Calculated properties

crystal; system; functional; remark; thermodynamic charge-state transition energy (0/-2) measured from the valence band top of 4H-SiC [eV]
C vacancy near the interface of SiO2 on 4H-SiC(11-20); 3.8 Å into the 4H-SiC from interface 2, at a site bonded to 4 Si; HISS; "one site in one model; includes a wider rearrangement of the stack; the carrier is trapped on other atoms nearby; the same calculation in HSE06 missed its lab check"; 3.24